Computed values

FrOsF₆ [R-3, rhombohedral]
functional: hybrid DFT (HSE06)
cell volume per atom: 20.7 Å3/atom